Computed values

RhH(CO)4 + Ga(CH3)3 → Rh(CH3)(CO)4 + GaH(CH3)2 ligand-exchange transition state in the gas phase, singlet path; ωB97X-D3(BJ); length of the developing gallium–hydrogen bond 1.65 Å; Mayer's bond order for the nascent gallium-hydrogen bond 0.67